{"formula": "As2Te3O11", "sg": "P-1", "xc": "r2SCAN+D4", "net moment [μB/atom]": 0.00}
{"formula": "cubic Sn₄Cu₃Rh₈Ti", "sg": "Pm3̄m", "xc": "r2SCAN", "net moment [μB/atom]": 0.00}
{"formula": "orthorhombic K₂Sb₃", "sg": "Fmmm", "xc": "r2SCAN+rVV10", "net moment [μB/atom]": 0.00}
{"formula": "tetragonal UBaO₂F₄", "sg": "I4̄", "xc": "r2SCAN", "net moment [μB/atom]": 0.00}
{"formula": "orthorhombic PtMg₂", "sg": "Pnma", "xc": "r2SCAN", "net moment [μB/atom]": 0.00}
{"formula": "CdIn2Se4", "sg": "P3m1", "xc": "HSE06+D3", "net moment [μB/atom]": 0.00}
{"formula": "tetragonal Cd₂GeTe₄", "sg": "I4̄2m", "xc": "r2SCAN+rVV10", "net moment [μB/atom]": 0.00}
{"formula": "rhombohedral ZrPI", "sg": "R3̄m", "xc": "rev-vdW-DF2", "net moment [μB/atom]": 0.00}
{"formula": "trigonal Be₃Cu₂Os", "sg": "P3̄m1", "xc": "r2SCAN", "net moment [μB/atom]": 0.00}
{"formula": "cubic K₄Li₃Be₃BF₁₆", "sg": "P4̄3n", "xc": "PBEsol", "net moment [μB/atom]": 0.00}
{"formula": "hexagonal SnNbSc", "sg": "P6₃/mmc", "xc": "r2SCAN", "net moment [μB/atom]": 0.00}
{"formula": "cubic IrSrLiH₆", "sg": "F4̄3m", "xc": "LDA", "net moment [μB/atom]": 0.00}